DFT results

[PET-OMat-S (machine-learned potential)] HfNi8 in I4/mmm (remark: without LO-TO splitting): highest optical phonon frequency at Γ = 270 cm^-1
[DFT-HSE06] Sn2BiTaO6 in No. 146, Sb atom occupying a Sn lattice site (Sb_{Sn}) (site 2 of 2), 1 in 8 (remark: doubtful: it includes the strain energy of another functional's geometry): substitutional energy = 2.2 eV